We ran r2SCAN+rVV10 with HSE06 band edges on Pnma PtSi(100) on F-43m AlP(110) (remark: this method failed a lab check: a barrier's change between two metals on one substrate) and found that its n-type Schottky barrier is 0.82 eV and its p-type Schottky barrier is 1.44 eV.
When Al(111) on SrF2(111) is calculated with r2SCAN+rVV10 with HSE06 band edges, the n-type Schottky barrier is 2.09 eV.
We ran r2SCAN with HSE06 band edges on ScGa2/GaAs(001) (remark: this method failed its lab check) and found that its n-type Schottky barrier is 0.47 eV and its p-type Schottky barrier is 0.76 eV.
We ran r2SCAN+rVV10 with HSE06 band edges on Pt(111) on Ta3N5(110) and found that its n-type Schottky barrier is 0.83 eV.
We ran DFT (r2SCAN) on untwinned (type-A) NiSi2(111)/Si(111) heterointerface with Al atoms occupying Si sites (at a coverage of 1.95 × 10¹⁴ atoms cm⁻²) (remark: an idealized interface; this method failed its lab check) and found that its n-type Schottky barrier height is 0.61 eV and its Schottky barrier height to p-type material, φBp is 0.17 eV.
When Bi(0001) on Sc2Si2O7(111) is calculated with r2SCAN+rVV10 with HSE06 band edges, the n-type Schottky barrier is 2.46 eV.
When a Pt3Si(10-1)/CuGaSe2(110) stack is calculated with r2SCAN+rVV10 with HSE06 band edges (remark: this method failed a lab check: a barrier's change between two metals on one substrate), the n-type Schottky barrier is 0.64 eV and the p-type Schottky barrier is 0.73 eV.
When the a-Zr0.9Sr0.1O1.9/ML MoTe2 interface is calculated with r2SCAN with hybrid band edges (remark: a learned potential made the glass; this method failed its lab check), the conduction band discontinuity (Zr0.9Sr0.1O1.9 relative to MoTe2) is 1.732 eV and the valence band discontinuity (barrier for holes) is 2.469 eV.
When Pb/3C-SiC(110) is calculated with r2SCAN with HSE06 band edges (remark: this method failed its lab check), the n-type Schottky barrier is 0.52 eV and the p-type Schottky barrier is 1.70 eV.
We ran r2SCAN+rVV10 with HSE06 band edges on a ZrN(100)/IrF3(01-12) stack (remark: this method failed a lab check: a barrier's change between two metals on one substrate) and found that its n-type Schottky barrier is 2.22 eV and its p-type Schottky barrier is 1.01 eV.
We ran r2SCAN with HSE06 band edges on α-FeSi2 on Si(111), with segregated Al (remark: this method failed its lab check) and found that its n-type Schottky barrier is 0.66 eV and its p-type Schottky barrier is 0.46 eV.
When NiAs2/β-Ga2O3(001) is calculated with r2SCAN with HSE06 band edges (remark: this method failed its lab check), the n-type Schottky barrier is 1.41 eV and the p-type Schottky barrier is 2.78 eV.
When HfNi2Ga/InGaAs2(001) is calculated with r2SCAN with HSE06 band edges (remark: this method failed its lab check), the n-type Schottky barrier is -0.23 eV and the p-type Schottky barrier is 0.74 eV.
When ML PtS2 on a W(111) electrode is calculated with r2SCAN+rVV10 with HSE06 band edges (remark: the sheet didn't stay whole; this method failed a lab check: a barrier's change between two contacts, against spectra), the n-type Schottky barrier is 1.857 eV and the p-type Schottky barrier is 0.793 eV.
When WN/GaN(0001) is calculated with r2SCAN with HSE06 band edges (remark: this method failed its lab check), the n-type Schottky barrier is 0.18 eV and the p-type Schottky barrier is 2.98 eV.
When Ru2Si/N-terminated diamond(110) is calculated with r2SCAN with HSE06 band edges (remark: this method failed its lab check), the n-type Schottky barrier is 2.43 eV and the p-type Schottky barrier is 2.86 eV.